When negative charge carriers (e⁻) in ordered Ba0.5Ca0.5O [Pnma] is calculated with r²SCAN+SOC, the thermopower S with 1e+18 carriers/cm³ at 900 K is -611 uV/K, the thermopower S with 1e+19 carriers/cm³ at 900 K is -414 uV/K, the thermopower S with 1e+20 carriers/cm³ at 900 K is -224 uV/K and the thermopower S with 1e+21 carriers/cm³ at 900 K is -100 uV/K. When electrons in Cu2CdO4 [I41/a] is calculated with HSE06+SOC, the thermopower S with 1e+18 carriers/cm³ at 900 K is -703 uV/K, the thermopower S with 1e+19 carriers/cm³ at 900 K is -505 uV/K, the thermopower S with 1e+20 carriers/cm³ at 900 K is -308 uV/K and the thermopower S with 1e+21 carriers/cm³ at 900 K is -127 uV/K. When negative charge carriers (e⁻) in Ta4Co5As5 [I-4] is calculated with r²SCAN+SOC (remark: The undoped crystal's own electrons and holes change the coefficient by 10 μV/K or more up to 10¹⁸ per cm³ at 900 K, and the second set's often at heavier doping and lower temperature too. Those values hang on the gap, and on giving electrons and holes the same relaxation time. r2SCAN usually makes a gap too narrow. HSE06 gives these bands a gap of 1.81 eV), the thermopower S with 1e+18 carriers/cm³ at 900 K is -754 uV/K, the thermopower S with 1e+19 carriers/cm³ at 900 K is -620 uV/K, the thermopower S with 1e+20 carriers/cm³ at 900 K is -422 uV/K and the thermopower S with 1e+21 carriers/cm³ at 900 K is -226 uV/K. We ran r²SCAN+SOC on negative charge carriers (e⁻) in wurtzite indium monophosphide and found that its thermopower S with 1e+18 carriers/cm³ at 900 K is -349 uV/K, its thermopower S with 1e+19 carriers/cm³ at 900 K is -177 uV/K and its thermopower S with 1e+20 carriers/cm³ at 900 K is -120 uV/K. When p-type transport in Cu2MoO4 [Fd-3m] is calculated with r²SCAN+SOC (remark: The undoped crystal's own electrons and holes change the coefficient by 10 μV/K or more up to 10¹⁸ per cm³ at 600 K and up to 10²⁰ at 900 K, and the second set's often at heavier doping and lower temperature too. Those values, of which some even have their sign reversed, hang on the gap, and on giving electrons and holes the same relaxation time. r2SCAN usually makes a gap too narrow. HSE06 gives these bands a gap of 1.94 eV), the thermopower S with 1e+18 carriers/cm³ at 900 K is -304 uV/K, the thermopower S with 1e+19 carriers/cm³ at 900 K is 164 uV/K, the thermopower S with 1e+20 carriers/cm³ at 900 K is 502 uV/K and the thermopower S with 1e+21 carriers/cm³ at 900 K is 317 uV/K. We ran HSE06+SOC on p-type transport in KYSiS4 [P21] and found that its thermopower S with 1e+18 carriers/cm³ at 900 K is 775 uV/K, its thermopower S with 1e+19 carriers/cm³ at 900 K is 576 uV/K, its thermopower S with 1e+20 carriers/cm³ at 900 K is 378 uV/K and its thermopower S with 1e+21 carriers/cm³ at 900 K is 184 uV/K. We ran HSE06+SOC on electrons in ullmannite-type IrSbSe [P213] and found that its thermopower S with 1e+18 carriers/cm³ at 900 K is -805 uV/K, its thermopower S with 1e+19 carriers/cm³ at 900 K is -607 uV/K, its thermopower S with 1e+20 carriers/cm³ at 900 K is -409 uV/K and its thermopower S with 1e+21 carriers/cm³ at 900 K is -215 uV/K. When electrons in AgZnGaSe3 [Cm] is calculated with r²SCAN+SOC (remark: The undoped crystal's own electrons and holes change the coefficient by 10 μV/K or more up to 10¹⁸ per cm³ at 900 K, and the second set's often at heavier doping and lower temperature too. Those values hang on the gap, and on giving electrons and holes the same relaxation time. r2SCAN usually makes a gap too narrow. HSE06 gives these bands a gap of 1.14 eV), the thermopower S with 1e+18 carriers/cm³ at 900 K is -262 uV/K, the thermopower S with 1e+19 carriers/cm³ at 900 K is -184 uV/K and the thermopower S with 1e+20 carriers/cm³ at 900 K is -76 uV/K.